DFT results

Compound; System; Method; Lowest Wiberg bond order from Ti to the ligand's phenolic O; Highest Wiberg bond order from Ti to the ligand's phenolic O; Wiberg bond index (WBI) of the Ti–oxo bond; Smallest Wiberg bond order among the Ti–OH bonds; WBI_max(Ti–OH)
[TiO(C₆H₄O₂)(OH)₂]²⁻(aq); "distorted square pyramidal, singlet, ligand bound by 2 phenolic O; ligand, in any protonation state: catecholate"; ωB97M-V/SMD//B3LYP-D4 with no outer waters; 0.46; 0.49; 1.67; 0.65; 0.72